First-principles data

Compound	Case	Functional	Internuclear distance of the ruthenium-hydrogen bond [Å]	Smallest bond length d(Ru–Ru) [Å]	Longest Ru-Ru bond distance [Å]
Ru(0001), with a quarter layer of O in hcp hollows (2×2)	surface Ru atom (bonded to H and 9 Ru; 1.2 Å below the adsorbate-free surface's top heavy atom) beside intact adsorbed SiMe3(NMe2), coverage 0.99 per nm²	r²SCAN+rVV10	2.05	2.57	2.73